Calculated properties

SiGe (F-43m) with O on 6.25% of the Si sites (1.5×10²¹ cm⁻³), ordered alloy, periodic array of neutral dopants, at the undoped r2SCAN lattice, site symmetry mm2 | r²SCAN (remark: not checked against measurements; the host is distorted throughout the cell; another form is close in energy, and other methods may prefer it) | mean nearest-neighbour distance of oxygen 2.353 Å | min. NN distance of O 1.882 Å | longest bond length around O 2.825 Å | O off-centering distance 0.79 Å | ⟨d_NN⟩ of the replaced atom in the pure host 2.402 Å | average linear lattice expansion if the cell were free to relax -0.531 %